{"formula": "transition state for the gas-phase protolysis reaction Ta(CH3)2Cl3 + HCl → Ta(CH3)Cl4 + CH4", "case": "on the singlet potential energy surface", "xc": "ωB97X-D3(BJ)", "Ta-C distance (breaking bond) [Å]": 2.28, "Ta-C Mayer bond order (breaking bond)": 0.84, "H-Cl distance (breaking bond) [Å]": 1.40, "H-Cl Mayer bond order (breaking bond)": 0.69, "Ta-Cl distance (forming bond) [Å]": 2.78, "Ta-Cl Mayer bond order (forming bond)": 0.41}